Simulation summary

CaCdSe₂ [R3̄m, rhombohedral] | AM05 | atomic volume: 24 Å^3/atom
Pd₂Au [Immm, orthorhombic] | PET-OMat-S (machine-learned potential) | atomic volume: 16 Å^3/atom
Ti₃Ru [Immm, orthorhombic] | vdW-DF2 | atomic volume: 17 Å^3/atom
Ga₅N₂P₂Sb [R3m, rhombohedral] | PET-OMat-S (machine-learned potential) | atomic volume: 19 Å^3/atom
HfTaIr₄Zn₂ [P4/mmm, tetragonal] | DFT-PBEsol | atomic volume: 15 Å^3/atom
CdGa₄P₄Se [R3m, rhombohedral], +1% uniaxial deformation along [0001] | MACE-MPA-0 (machine-learned potential) | atomic volume: 22 Å^3/atom
SrSiNb2O8 [C2/m] | mBEEF | atomic volume: 15 Å^3/atom
In₄Al₂P₃Sb₃ [P3m1, trigonal] | DFT-PBEsol | atomic volume: 28 Å^3/atom
HfTiN2 [R-3m] | HISS | atomic volume: 10 Å^3/atom
XeF2 [I4/mmm], at 6 GPa | PET-OMAD-S+D3(BJ) (machine-learned potential) | atomic volume: 17 Å^3/atom
LaTi₂Al₄ [I4/mmm, tetragonal] | OFR2 | atomic volume: 19 Å^3/atom
TiWRu₂ [Cmcm, orthorhombic] | DFT-r2SCAN | atomic volume: 15 Å^3/atom